Formula; Symmetry; System; Functional; Remark; Result
Hf₃MnN; Cmcm; neutral V_Hf (site 1 of 2), cell size N_atoms = 30; DFT-r2SCAN; -; "spin polarization near E_F -18.33 %; net μ_spin per cell 15.14 μB; maximum spin magnetic moment on a single atom 3.481 μB"
EuHg; Pm3̄m; (110) slab, 5.4 Å thin film; DFT-PBEsol; -; "spin polarization near E_F 41.49 %; maximum spin magnetic moment on a single atom 6.920 μB"
Mn₃Zn₂Ga₂; C2/m; (100) slab, 4.5 Å thin film; DFT-r2SCAN; doubtful; spin polarization near E_F -47.67 %
MnFePd₂Ni₄; P4/mmm; Cu_Pd (next to 4 Fe and 8 Ni), 25% Cu-doped, under +0.5% (001) epitaxial strain; DFT-r2SCAN; doubtful: the average over energy may be far from the value at the Fermi level itself, and can even change the other way; spin polarization near E_F -45.11 %